{"compound": "ML SnSe contacted by Sb(011̄2)", "method": "r2SCAN+rVV10", "interlayer distance [Å]": 3.209}
{"compound": "YOF(0001) (rhombohedral oxyfluoride structure) with a Sb(0001) overlayer", "method": "r2SCAN+rVV10", "interfacial distance [Å]": 2.95}
{"compound": "KBr(001) (rock salt structure) with a Ga(010) overlayer", "method": "r2SCAN+rVV10", "interfacial distance [Å]": 3.34}
{"compound": "Sr-terminated SrVO₃(001) (cubic perovskite structure) with an Ir(111) overlayer", "method": "r2SCAN+rVV10", "interfacial distance [Å]": 3.10}
{"compound": "K-terminated KMgF₃(001) (cubic perovskite structure) with a Cu(111) overlayer", "method": "r2SCAN+rVV10", "interfacial distance [Å]": 3.01}
{"compound": "Pb(111) on SrO-ended SrTiO3(001) (cubic perovskite structure)", "method": "r2SCAN+rVV10", "interfacial distance [Å]": 3.01}
{"compound": "Sn(100) on LaOBr(001) (matlockite structure)", "method": "r2SCAN+rVV10", "interfacial distance [Å]": 3.45}
{"compound": "BaF₂(110) (fluorite structure) with a Tl(0001) overlayer", "method": "r2SCAN+rVV10", "interfacial distance [Å]": 2.99}
{"compound": "MoO₃/WSi₂N₄ van der Waals heterostructure", "method": "r2SCAN+rVV10", "remark": "unreliable, as it has next to no gap", "interlayer distance [Å]": 2.802}
{"compound": "Sn(100) on BN(110) (zinc blende structure)", "method": "r2SCAN+rVV10", "interfacial distance [Å]": 3.02}
{"compound": "SiO₂(0001) (quartz structure) with a Pt₃Sn(111) overlayer", "method": "r2SCAN+rVV10", "interfacial distance [Å]": 3.21}
{"compound": "LaOBr(001) (matlockite structure) with a Be(0001) overlayer", "method": "r2SCAN+rVV10", "interfacial distance [Å]": 3.56}